Calculated properties

Formula	Space group	Case	Method	Remark	Result
RhCo	Amm2	-	PBEsol	-	volume 12.2 Å³ per atom
LiC2HO2	P-1	-	HISS	-	theoretical smallest direct gap 5.220 eV
Co4RhV	F-43m	-	PBEsol	doubtful	magnetic moment 0.92 μB per atom
ZrTe2S6	C2/m	-	r2SCAN+D3(BJ)	-	lowest optical phonon at the zone centre (negative if imaginary) -58.45 cm⁻¹
BN	F-43m	+3.6% uniaxial strain along [001], other dimensions held	PET-OMAD-S (machine-learned potential)	-	energy relative to the unstrained cell 16.60 meV/atom; uniaxial stress, positive in tension 24.97 GPa
ordered AlSiAs0.75P0.25	Cm	-	SOGGA	-	hole mass (harmonic mean over directions) 0.241 m_e
HfScY	I4mm	-	optB88-vdW	-	volume 25.3 Å³ per atom
AlZnCu2	Fm-3m	keeping the Ir2ZnAl lattice	LDA	-	theoretical band gap 0.00 eV